First-principles data

With r2SCAN, we obtain for Rh3Th (#221) a net magnetic moment of 0.00 μB/atom.
With r²SCAN+rVV10, we obtain for YCa2KO4 (#8) a density of 3.88 g/cm³ and a cohesive energy of 5.76 eV/atom.
With r²SCAN+rVV10, we obtain for SrGeP2Se6 (#4) a lowest optical vibration at Γ of 44 cm⁻¹, a highest vibration at Γ, with the longitudinal shift of 486 cm⁻¹ and a mean frequency of the polar vibrations of 84 cm⁻¹.
Calculations on Ga3Po2Br5 (#1) with r²SCAN+rVV10 yield a net magnetic moment of 0.00 μB/atom.